According to HSE06, a Ge atom (bonded to 1 Si at 2.42 Å and 2 Ge at 2.48 to 2.49 Å; 2.0 Å from the defect's centre; 6.1 Å into the Si0.5Ge0.5 from the interface) at a Si vacancy (charge -2; 4.9 Å into the Si0.5Ge0.5 from the interface) in a stack of heteroepitaxial Si₀.₅Ge₀.₅ on Si(001) constrained to the substrate's in-plane lattice constant (remark: one small model of the interface) has an intrinsic-atomic-orbital (IAO) charge of Ge (ground state) of -0.20 e.